Q: What does r²SCAN+rVV10 give for K2FeVS4 (space group Fddd)?
A: The calculated smallest direct gap is 0.98 eV.

Q: What does DFT-r2SCAN give for Sr2MgAg2 (space group C2/c)?
A: The unscreened Drude plasma energy is 3.70 eV, the minimum unscreened ħω_p over polarizations is 3.48 eV, the lowest bulk plasmon energy is 4.37 eV, the photon-energy span of the clear window above the plasmon is 0.00 eV, the −Re(ε)/Im(ε) at a wavelength of 633 nm is 1.5 and the solar-weighted absorptance of an optically thick sample is 25 %.

Q: What does DFT-r2SCAN give for BaAl4 (space group I4/mmm)?
A: The closest Al–Al contact distance is 2.56 Å and the distance between the nearest barium and aluminum atoms is 3.29 Å.

Task: estimate the DFT-r2SCAN result for Y2Ni4CuAs3 (space group P-4m2).
Answer: mean Y Bader volume 14.7 Å^3, mean Ni Bader volume 13.3 Å^3, mean Cu Bader volume 13.6 Å^3 and mean As Bader volume 19.1 Å^3

Q: What does r²SCAN shifted to the HSE06 gap + SOC give for polonium dioxide (space group Fm-3m)?
A: The n(0) is 2.76, the ε_∞ is 7.62, the optical constant n at 589 nm is 2.96, the direct absorption onset at α = 1 μm⁻¹ is 3.71 eV, the calculated absorption onset energy minus bandgap is 1.75 eV and the direct absorption onset at α = 10 μm⁻¹ is 3.71 eV.

Q: What does DFT-r2SCAN give for MgAgAu2Al2 (space group P-3m1)?
A: The C11 is 198 GPa, the C12 is 95.0 GPa, the C13 is 68.5 GPa, the C33 is 123 GPa, the C44 is 25.3 GPa and the C14 is -0.9 GPa.

Q: What does DFT-r2SCAN give for Mg2(BO3)F (space group R-3c)?
A: The formation energy per atom is -3.0 eV atom⁻¹.

Task: estimate the r²SCAN+rVV10 shifted to the HSE06 gap result for Rb3Na2I3Cl2 (space group I4/mmm).
Answer: n(0) 1.66, ε_∞ 2.74, optical constant n at 589 nm 1.69, static electronic birefringence 0.006, refractive-index anisotropy at 589 nm 0.006 and Abbe coefficient 28

Q: What does DFT-r2SCAN give for WCo2Ir (space group Ama2)?
A: The per-atom electron population of the occupied W(5d) states is 5.0, the W 5d-band center vs. E_F (occupied states) is -3.60 eV, the per-atom electron population of the occupied Co(3d) states is 7.8, the Co 3d-band center vs. E_F (occupied states) is -2.33 eV, the per-atom electron population of the occupied Ir(5d) states is 7.9 and the Ir 5d-band center vs. E_F (occupied states) is -4.18 eV.

Task: estimate the DFT-r2SCAN result for TmPdSn (space group P-62m).
Answer: Fermi-level density of states 0.33 per eV per atom

Task: estimate the r²SCAN+rVV10 result for molybdenyl nitrate (space group P2_1/c).
Answer: shear modulus 6.0 GPa, E 15.2 GPa, lateral contraction ratio ν 0.28, mass density 2.89 g cm⁻³, bulk modulus 10.4 GPa and universal anisotropy 2.5

Task: estimate the DFT-r2SCAN result for Ho2Cr2C3 (space group C2/m).
Answer: mean net atomic charge of Ho from Bader analysis 1.64 e, mean net atomic charge of Cr from Bader analysis 0.98 e and mean net atomic charge of C from Bader analysis -1.74 e

Q: What does DFT-r2SCAN give for Zr4SnC2P (space group P-6m2)?
A: The mean Zr Bader volume is 13.4 Å^3, the mean Sn Bader volume is 29.6 Å^3, the mean C Bader volume is 15.4 Å^3 and the mean P Bader volume is 21.9 Å^3.

Q: What does r²SCAN+rVV10 give for Cs3Er2YS6 (space group C2/m)?
A: The VB1–VB2 splitting is 0.00 eV.

Task: estimate the r²SCAN+rVV10 result for C8H7ClN2 (space group C2/c).
Answer: distance between the nearest carbon and hydrogen atoms 1.08 Å, distance between the nearest carbon and nitrogen atoms 1.16 Å, closest C–C contact distance 1.38 Å and distance between the nearest carbon and chlorine atoms 1.74 Å

Q: What does r²SCAN+rVV10 give for C14H19BF2O3 (space group P-1)?
A: The per-atom electron population of the occupied O(2p) states is 4.5, the occupied O 2p band center relative to the valence band maximum is -5.02 eV, the per-atom electron population of the occupied F(2p) states is 5.5 and the occupied F 2p band center relative to the valence band maximum is -4.46 eV.